Calculated properties

At the r2SCAN level, an O atom (bonded to 2 In, 1 Ga and 1 Zn; 3.12 Å from the defect) at interstitial H (charge +1; as a hydroxyl; nearest metals In at 2.5 Å, In at 2.5 Å, In at 2.6 Å, In at 3.1 Å and Ga at 3.3 Å) in amorphous 3:2:1 indium-gallium-zinc oxide (remark: not checked against measurements; a learned potential made the glass; without the cell's charged background, about 0.2 eV higher per unit of positive charge; with the core hole its sign may differ) shows an initial-state O 1s binding-energy shift (relative to its element's mean in the defect-free film) of 0.35 eV and an initial-state O 1s binding-energy shift (relative to the same atom without the defect) of 0.06 eV.

According to r2SCAN, an O atom (bonded to 1 Ga and 2 Zn; 2.94 Å from the defect) at an O vacancy (charge +2; the missing O was bonded to 1 In, 1 Ga and 2 Zn; nearest metals Ga at 2.0 Å, Zn at 2.1 Å, Zn at 2.5 Å, In at 2.7 Å and Ga at 3.5 Å) in amorphous 1:3:2 indium-gallium-zinc oxide (remark: not checked against measurements; a learned potential made the glass; includes a lasting rearrangement of the glass; without the cell's charged background, about 0.2 eV higher per unit of positive charge; with the core hole its sign may differ) has an initial-state O 1s binding-energy shift (relative to its element's mean in the defect-free film) of -0.62 eV and an initial-state O 1s binding-energy shift (relative to the same atom without the defect) of 0.09 eV.

According to r2SCAN, an O atom (bonded to 3 Ga; 3.92 Å from the defect) at an O vacancy (charge +2; the missing O was bonded to 3 Ga; nearest metals Ga at 1.9 Å, Ga at 2.6 Å, Ga at 2.8 Å, Ga at 3.0 Å and Ga at 3.0 Å) in amorphous GaZnO_x (Ga/Zn = 5/1) (remark: not checked against measurements; a learned potential made the glass; includes a lasting rearrangement of the glass; without the cell's charged background, about 0.2 eV higher per unit of positive charge; with the core hole its sign may differ) has an initial-state O 1s binding-energy shift (relative to its element's mean in the defect-free film) of -0.12 eV and an initial-state O 1s binding-energy shift (relative to the same atom without the defect) of -0.14 eV.

According to r2SCAN, an O atom (bonded to 2 Ga; 3.90 Å from the defect) at an O vacancy (charge +2; the missing O was bonded to 1 In and 2 Ga; nearest metals Ga at 2.0 Å, Ga at 2.1 Å, In at 2.2 Å, Ga at 3.3 Å and Ga at 3.5 Å) in amorphous InGaO_x (In/Ga = 1/2) (remark: not checked against measurements; a learned potential made the glass; without the cell's charged background, about 0.2 eV higher per unit of positive charge; with the core hole its sign may differ) has an initial-state O 1s binding-energy shift (relative to its element's mean in the defect-free film) of -1.14 eV and an initial-state O 1s binding-energy shift (relative to the same atom without the defect) of 0.04 eV.